compound	case	theory	remark	result
HCl-dosed m-HfO2(-111), initially clean, at an uptake of 3.1 HCl nm⁻²	1.31 nm² cell	r2SCAN+rVV10	a rebuilt layer, which a real surface needn't reach	E_HOMO of the slab (vs. vacuum level) -7.47 eV; lowest empty electronic level of the slab, measured from vacuum -3.12 eV
Si(111):H	reaction SnCl4(g) + H* → SnCl3* + HCl(g) (exchange with a surface group; the two bonds swap partners) at a surface Si atom, 1.15 nm² cell	r2SCAN+rVV10	its k-points omit Γ, so the gap may be too wide	pre-reaction HOMO level of the slab relative to E_vac -5.00 eV; energy of the slab's lowest unoccupied state relative to the vacuum level before reaction -3.74 eV
amorphous Si3N4 with surface densities of 4.3 NH2 and 4.3 NH per nm²	full inhibitor layer of chlorotrimethylsilane (bound by SiMe3Cl + H* → SiC3H9* + HCl), 1.16 nm² cell, 2.6 molecules per nm²	r2SCAN+rVV10	one patch of a glass that a learned potential made; the full layer is unfavourable at 200 °C and 100 Pa; the slab has a lower form; this layer may not form	absolute energy of the slab's highest occupied level (vs. vacuum) -4.89 eV; energy of the slab's lowest empty electronic level with the vacuum level at zero -0.92 eV
initially bare Ge(100), with buckled dimers (p(2×2)), after adsorbing 4.7 F per nm²	1.28 nm² cell	r2SCAN+rVV10	this method missed its lab check on level shifts	E_HOMO of the slab (vs. vacuum level) -6.68 eV; lowest empty electronic level of the slab, measured from vacuum -5.85 eV
bare α-quartz SiO2(0001), closed by siloxane bridges	etch step (*O)4Si + HF(g) + NH3(g) → (*O)3SiF + *OH + NH3(g) (HF breaking the Si-O back bond, with NH3 as the proton's relay), 1.44 nm² cell	r2SCAN+rVV10	one edge is a state of the slab's back	E_HOMO (slab, before reaction, vs. vacuum) -8.78 eV; slab LUMO energy vs. vacuum before the reaction step -2.26 eV
OH-terminated amorphous Al2O3 (7.2 OH nm⁻²)	inhibitor layer of benzotriazole (bound by benzotriazole + OH* → C6H4N3* + H2O), 1.11 nm² cell, 0.9 molecules per nm²	r2SCAN+rVV10	one patch of a glass that a learned potential made; the slab has a lower form	absolute energy of the slab's highest occupied level (vs. vacuum) -6.08 eV; energy of the slab's lowest empty electronic level with the vacuum level at zero -2.35 eV
hydroxylated ZrO2(-111) in the monoclinic phase, with 4.5 bridging OH/nm²	full inhibitor layer of aniline (bound by aniline + OH* → C6H6N* + H2O), 1.33 nm² cell, 2.3 molecules per nm²	r2SCAN+rVV10	-	absolute energy of the slab's highest occupied level (vs. vacuum) -5.12 eV; energy of the slab's lowest empty electronic level with the vacuum level at zero -2.28 eV
otherwise H-passivated 4H-SiC (0001) surface	reaction Br* + H* → HBr(g) (recombinative desorption) at two neighbouring top atoms (Si-Br and Si-H), 0.98 nm² cell	r2SCAN+rVV10	its k-points omit Γ, so the gap may be too wide	pre-reaction HOMO level of the slab relative to E_vac -6.31 eV; energy of the slab's lowest unoccupied state relative to the vacuum level before reaction -3.16 eV; vacuum-aligned highest occupied eigenvalue of the slab in the final state without any gas-phase product -5.28 eV; lowest unoccupied orbital energy of the slab on the vacuum scale after the step, once any gaseous product has left -3.63 eV